First-principles data

Task: estimate the PBEsol+SOC result for a substitutional lithium impurity at the magnesium site in ordered Mg0.5Zn0.5Ag (space group Fm-3m, No. 225) (1 in 8) (remark: doubtful).
Answer: energy of substitution -0.06 eV

Q: What does LDA give for a neutral silver-on-aluminum antisite defect (next to 7 Ag and 1 Al) in Ca2Ag7Al3 (space group P2/m, No. 10) (24-atom cell)?
A: The density of states within about 0.4 eV of the Fermi energy is 0.406 states/eV per atom.

Task: estimate the HSE06 result for the (100) surface of ZrTaSi (space group P4/nmm) (5.7 Å film).
Answer: work function φ 4.01 eV

Q: What does r2SCAN give for ordered Sn0.5Ge0.25Si0.25 (space group Pm, No. 6)?
A: The unit-cell parameter a is 7.035 Å, the b-axis length is 4.251 Å, the c is 7.449 Å, the theoretical density is 5.042 g cm⁻³, the average nearest-neighbor distance is 2.563 Å and the lattice parameter β (conventional cell) is 90.13 degrees.

Q: What does TM give for HfTiIrAl8 (space group I4/mmm, No. 139)?
A: The density of states within about 0.4 eV of the Fermi energy is 0.419 states/eV per atom.

Task: estimate the r2SCAN result for the (101) surface of HfSb2 (space group I4/mcm) (9.0 Å film).
Answer: density of states within about 0.2 eV of the Fermi energy 0.362 states/eV per atom

Q: What does r²SCAN+rVV10 give for SbVS4 (space group C2/m) (remark: doubtful: it includes the strain energy of another functional's geometry)?
A: The formation energy per atom is -0.71 eV atom⁻¹.

Q: What does HSE06 give for a neutral platinum-on-copper antisite defect (next to 3 Au, 3 Cu and 6 Pt) in Pt3Au2Cu4 (space group C2/m, No. 12) (36-atom cell)?
A: The density of states within about 0.4 eV of the Fermi energy is 0.290 states/eV per atom.

Q: What does r2SCAN give for SrRu2Ga5 (space group C2/m)?
A: The atomic volume is 18.6 A^3/atom.

Task: estimate the r2SCAN result for a neutral missing copper atom in Rh4CuZn3 (space group I4/mmm, No. 139) (32-atom cell).
Answer: density of states within about 0.4 eV of the Fermi energy 1.066 states/eV per atom

Q: What does r2SCAN give for a substitutional cobalt impurity at the mercury site in zinc-blende mercury(II) selenide (space group F-43m, No. 216) (12.5% Co)?
A: The unit-cell parameter a is 6.102 Å, the avg. dopant–NN distance (4 neighbors) is 2.463 Å and the change in cell volume per atom is -3.909 %.

Q: What does LDA give for Ti2WAl9 (space group Fmmm, No. 69)?
A: The formation energy per atom is -0.36 eV atom⁻¹.

Q: What does HSE06+D3(BJ) give for a substitutional arsenic impurity at the sulfur site (site 2 of 8) in Hf4ZrS8Te2 (space group P3m1, No. 156) (1 in 24)?
A: The energy of substitution is 3.19 eV.

Q: What does revTPSS give for a neutral hafnium-on-aluminum antisite defect in Hf4AlC2Te (space group P-6m2, No. 187) (32-atom cell, from the pure elements) (remark: doubtful: it includes the strain energy of another functional's geometry)?
A: The E_f is 1.64 eV.

Task: estimate the PET-OMat-S (machine-learned potential) result for a KZnSb(11-20) slab (space group P-6m2, No. 187) (9.0 Å film).
Answer: surface energy 0.34 J/m²

Task: estimate the r2SCAN result for a substitutional lithium impurity at the magnesium site in CaMgAg4 (space group F-43m, No. 216) (1 in 4).
Answer: density of states within about 0.4 eV of the Fermi energy 0.432 states/eV per atom

Task: estimate the LDA result for a substitutional barium impurity at the rubidium site in RbTe (space group Pbam, No. 55) (1 in 16) (remark: doubtful: it includes the strain energy of another functional's geometry).
Answer: energy of substitution -0.79 eV

Task: estimate the HSE12 result for an ordered K0.2Na0.8I(100) slab (space group Immm, No. 71) (9.2 Å film).
Answer: calculated energy band gap 4.51 eV

Q: What does HSE06 give for a Hf6Fe5Ni(001) slab (space group Immm, No. 71) (19.8 Å film)?
A: The work function φ is 4.25 eV.

Q: What does r2SCAN give for In substituting for Ge in BaNiGe (space group Pnma) (1 in 8)?
A: The energy of substitution is 0.92 eV.

Q: What does SevenNet-0 (machine-learned potential) give for AuSb (space group R-3m, No. 166)?
A: The formation energy per atom is -0.10 eV atom⁻¹.

Q: What does r2SCAN give for a neutral iridium interstitial in HfIrGe (space group Pnma, No. 62) (24-atom cell)?
A: The density of states within about 0.4 eV of the Fermi energy is 0.372 states/eV per atom.

As measured, undoped Al2SiO5 (kyanite, P-1) has a band gap of 9.4 eV (300 K, normal-incidence specular reflectance).
Q: What does HSE06 give for a substitutional platinum impurity at the aluminum site (site 4 of 4) in kyanite (Al2SiO5) (1 in 8)?
A: The calculated widest band gap in the vicinity of the Fermi level is 2.456 eV, the calculated HOMO-LUMO gap is 2.456 eV, the net magnetic moment of the simulation cell (spin only) is 1 μ_B and the highest spin magnetic moment among all atomic sites is 0.589 μ_B.

Task: estimate the HSE06 result for Ta3Si (space group I-4).
Answer: density of states within about 0.4 eV of the Fermi energy 0.469 states/eV per atom